Within ωB97X-D3(BJ), the gas-phase adduct of Ru(CO)4 with HF preceding oxidative addition to form RuHF(CO)4 (S = 0) is found to have a F-H distance (bond that the reaction breaks) of 0.96 Å, a F-H Mayer bond order (bond that the reaction breaks) of 0.89, a Ru-F distance (bond that the reaction forms) of 3.21 Å, a Ru-F Mayer bond order (bond that the reaction forms) of 0.03, a Ru-H distance (bond that the reaction forms) of 2.25 Å and a Ru-H Mayer bond order (bond that the reaction forms) of 0.08.